r2SCAN ΔSCF predicts that a Ga atom (neighbours O at 1.82, 1.84, 1.86 and 1.92 Å; nearest metal Ga at 2.82 Å) in amorphous InGaZnO4 (defect-free, quenched sample 3) (remark: not checked against measurements; a learned potential made the glass) has a Ga 2p core-level shift (CLS) from the mean Ga binding energy in the pristine film of -0.27 eV. ωB97M-V/SMD//B3LYP-D4 predicts that the first intermediate in the cleavage of the Ga–P bond of the GaP cluster model Ga(OH)₂(H₂O)-PH₂ by HF in aqueous solution (4 further explicit waters, etchant at 1 mol/L, a path on which the metal first binds the new group; at this point: with the bond whole and no new group other than water on the metal) has a Ga(central)–P(leaving) Wiberg index of 0.68, an intrinsic atomic orbital partial charge on the central gallium atom of 1.22 e and a net atomic charge of the leaving P from IAO population analysis of 0.32 e. r2SCAN meta-GGA predicts that a pair made of an O vacancy defect and P on the Si site (Vac_O–P_Si) in low quartz (silicon(IV) oxide) (q = +1) has a Si Bader charge (one atom, 3.2 Å from the defect center) of 3.23 e, an O Bader charge (mean of 3 atoms, 3.4 Å from defect centre) of -1.61 e, a Si Bader charge (one atom, 3.5 Å from the defect center) of 3.23 e, a Si Bader charge (one atom, 3.6 Å from the defect center) of 3.23 e, an O Bader charge (one atom, 3.8 Å from the defect center) of -1.62 e and a Si Bader charge (one atom, 4.0 Å from the defect center) of 3.24 e. HSE06 hybrid DFT predicts that a Zn atom (bonded to 4 O at 1.91 to 2.10 Å; 2.7 Å from the defect's centre; 0.4 Å into the amorphous InGaZnO4 from the interface) at an O vacancy with added 2 H (charge +4; 0.8 Å into the amorphous SiO2 from the interface) in a stack of amorphous SiO2 on amorphous InGaZnO4 (remark: one small model of the interface; includes a wider rearrangement of the stack; the passivant doesn't stay bonded at the defect) has a ground-state Zn partial charge from intrinsic atomic orbitals of 1.55 e. ωB97M-V//ωB97X-D3(BJ) predicts that loss of O⁻ from gaseous SeO₃⁻ to give SeO₂ (remark: not checked against measurements) has a ΔE_diss(0 K) of 3.83 eV. HSE06 on r2SCAN+rVV10 geometries gives a free-standing (101) film of 6 cation layers cut from polar orthorhombic (Pmn21) HfO2 (indexed on a 3.4 × 5.1 × 3.8 Å cell, with 1 × (OH⁻ added on the positive face and H⁺ added on the negative face) per 26 Å² cell, faces named by its polarization as cut) (remark: not checked against measurements; the film left that phase as it relaxed, and what it became depends on the search) a slab energy in excess of the bulk crystal and free H₂O at 0 K, divided by the total area of both surfaces of 1.260 J/m² and an excess energy over the bulk monoclinic (P21/c) polymorph and free H₂O molecules at 0 K of 478.1 meV per cation. r2SCAN meta-GGA predicts that wurtzite GaN with Zn on 16.7% of the cation sites and Hf on 16.7% of the cation sites ((0001) film at -2% biaxial strain, one quasi-random Ga32Zn8Hf8N48 cell) (remark: not checked against measurements) has an a-axis lattice constant of 3.200 Å and a lattice constant c of 5.312 Å. DFT (PBEsol) predicts that N on O's site in a stack of amorphous Al2O3 between TaN(001) electrodes with 4.8 more O per nm² (2.1 Å from the electrode's outer plane at interface 1, at a site bonded to 2 Al + 1 Ta, 8.0×10¹³ per cm²) (remark: one site in one model; not checked against measurements) has a formation energy with EF at the electrode Fermi level, relative to N₂ and O₂ molecules of 3.19 eV. ωB97M-V/SMD//B3LYP-D4 gives the third transition state in the aqueous cleavage of the Si-Si bond of Si(SiH3)(OH)2-SiH3 (a cluster model of silicon) by HF2⁻ (3 further explicit waters, etchant at 1 mol/L, associative path; at this point: H transfer) an intrinsic atomic orbital partial charge on the central silicon atom of 1.55 e and a net atomic charge of the leaving Si from IAO population analysis of -0.06 e. r2SCAN+rVV10 gives Hf on the W site (Hf_W) in 2H-tungsten(IV) sulfide (P6₃/mmc, No. 194) a Bader charge on Hf for defect charge state q = 0 of 1.93 e, a Bader charge on Hf for defect charge state q = -1 of 1.91 e and a Bader charge on Hf for defect charge state q = -2 of 1.89 e. ωB97M-V//ωB97X-D3(BJ) gives the gas-phase dissociation ZnMe(SiCl3)⁺ → ZnMe⁺ + SiCl3 (remark: not checked against measurements) a ΔE_diss(0 K) of 1.43 eV. RPBE//rev-vdW-DF2 predicts that star-C4 adsorbed on Co/Si-terminated CoSi(100) (star-C4: three bare carbon atoms around a fourth) (remark: the same calculation in rev-vdW-DF2 missed its lab check) has a ΔEf [CH₄(g)/H₂(g) reference] of 9.71 eV. transition-state theory on r2SCAN-D4//PBE0-D3(BJ) gives the gas-phase reaction La(iPr-fmd)3 + H2O → La(OH)(iPr-fmd)2 + HiPr-fmd (iPr-fmd: N,N'-diisopropylformamidinato) (remark: not checked against measurements; the saddle lies below the separated products; the reactants first form a complex; the barrier from the reactants' complex may be much higher; at the collision or kT/h limit) a log10 k_eff (s⁻¹) per molecule at 100 Pa co-reactant pressure and 300 °C of 6.9 and a log10 k_eff (s⁻¹) per molecule at 100 Pa co-reactant pressure and 400 °C of 6.9. rev-vdW-DF2 gives the reaction Rh(CH2CHCH2)(CO)2(g) + 1/2 H2(g) → Rh(s) + CH3CHCH2(g) + 2 CO(g) (remark: this method missed its lab check, putting depositions too far uphill) a reaction energy (electronic) of 0.66 eV, a reaction free energy at 200 °C with each gas at 1 bar of -0.41 eV, a reaction free energy at 300 °C with each gas at 1 bar of -0.63 eV and a reaction free energy at 400 °C with each gas at 1 bar of -0.84 eV. r2SCAN meta-GGA predicts that a Zn atom (bonded to 4 O; 2.94 Å from the defect) at an O vacancy holding one H (charge +1; as H on metal; the missing O was bonded to 3 Ga; nearest metals Ga at 2.0 Å, Ga at 2.4 Å, Ga at 2.5 Å, Ga at 3.1 Å and Zn at 3.5 Å) in amorphous oxide of Ga and Zn in the atomic ratio 5:1 (remark: not checked against measurements; a learned potential made the glass; without the cell's charged background, about 0.2 eV higher per unit of positive charge; with the core hole its sign may differ) has a Zn 1s XPS binding energy shift (initial-state approximation) referenced to the mean of all Zn sites in the defect-free film of 0.33 eV and a Zn 1s binding energy shift without final-state effects, relative to the same atom in the absence of the defect of -0.06 eV. r2SCAN with HSE06 band edges predicts that interstitial Ta in zinc-blende AlAs (F-43m) (with the pure elements as reservoirs) (remark: a lower state may be missing; not checked against measurements) has a defect formation enthalpy with the Fermi energy at midgap of 3.54 eV and an equilibrium charge state for a mid-gap Fermi level of 2 e. rev-vdW-DF2//PBE0-D3(BJ) predicts that the gas-phase reaction TiI3 → TiI2 + I (remark: not checked against measurements) has an enthalpy change for the reaction at 298 K of 317.2 kJ/mol. binary-encounter-Bethe (BEB) theory on Hartree-Fock orbitals with an ωB97M-V threshold predicts that gaseous MgH (name: magnesium monohydride) (remark: not checked against measurements) has a total electron ionization cross section at 50 eV of 4.64 Å², a total electron ionization cross section at 70 eV of 4.21 Å², a total electron ionization cross section at 100 eV of 3.60 Å², a total electron ionization cross section at 200 eV of 2.40 Å², a total electron ionization cross section at 500 eV of 1.23 Å² and a total electron ionization cross section at 1000 eV of 0.709 Å². HSE06 on r2SCAN geometries predicts that an O atom (bonded to 1 In and 3 Zn; 3.09 Å from the defect) at an O vacancy (charge 0; the missing O was bonded to 1 Ga and 3 Zn; nearest metals Zn at 1.4 Å, Zn at 1.6 Å, Zn at 2.0 Å, Ga at 2.5 Å and Zn at 2.9 Å) in amorphous In-Ga-Zn oxide (In:Ga:Zn = 1:3:6) (remark: such values missed their lab check; a learned potential made the glass) has a ¹⁷O quadrupolar coupling constant C_Q of 2.09 MHz. r2SCAN+rVV10 gives tetrakis(dimethylamido)hafnium adsorbed on a full inhibitor layer of (dimethylamino)trimethylsilane (bound by SiMe3(NMe2) + H* → SiC3H9* + C2H7N; 2.7 per nm²), less one molecule per cell, on a-WO₃ with 4.1 OH/nm² (W native oxide model) (1.46 nm² supercell) (remark: not checked against measurements; one patch of a glass that a learned potential made) a molecular adsorption energy (negative if bound) of -0.77 eV. HSE06 hybrid DFT gives La_Al in the Mo(110)/a-Al₂O₃/Mo(110) stack (2.7 Å from the electrode's outer plane at interface 1, at a site bonded to 4 O, 8.9×10¹³ per cm²) (remark: one site in one model; includes a wider rearrangement of the stack; only its sign was checked against measurements) a shift in electron barrier height (positive if the EWF increases) of 0.17 eV. rev-vdW-DF2//r2SCAN+rVV10 predicts that the etch step (*Si)2(*SiCl)Si• + IF5(g) → (*Si)2(*SiCl)SiF + IF4(g) (the dangling bond taking F from IF5) on mono-Cl-terminated Si(100)-(2×1) (one Cl bonded to each dimer atom) (1.18 nm² surface cell) (remark: not checked against measurements) has an adsorption energy before reaction (negative if bound) of -0.23 eV and an E_rxn, isolated reactants to isolated products of -1.91 eV. transition-state theory on rev-vdW-DF2//r2SCAN+rVV10 gives the reaction OH* + AcOH → OAc* + H2O (AcOH = acetic acid) on disordered RuO₂/Ru(0001) with 3.8 OH nm⁻², a stand-in for ruthenium's native oxide (10 Pa gas pressure, 1.57 nm² cell) (remark: this method missed its lab check on sticking probabilities; an upper limit; its electronic state is in doubt; no saddle was found; one patch of a glass that a learned potential made; the path is probably at a poor site) a log₁₀ of the net reaction rate per surface site (s⁻¹) at 150 °C, side reactions ignored of 4.5, a log₁₀ of the net reaction rate per surface site (s⁻¹) at 250 °C, side reactions ignored of 4.4, a log₁₀ of the net reaction rate per surface site (s⁻¹) at 350 °C, side reactions ignored of 4.3 and a log₁₀ of the net reaction rate per surface site (s⁻¹) at 450 °C, side reactions ignored of 4.2. r2SCAN meta-GGA predicts that SrTiO3 (Pm-3m) (cubic perovskite structure, in shear on (001) along [110], other stresses relaxed) (remark: not checked against measurements; in r2SCAN the structure is unstable, or nearly so, even before it's strained; earlier instabilities weren't tested) has an engineering shear strain γm corresponding to the stress maximum of 35 %.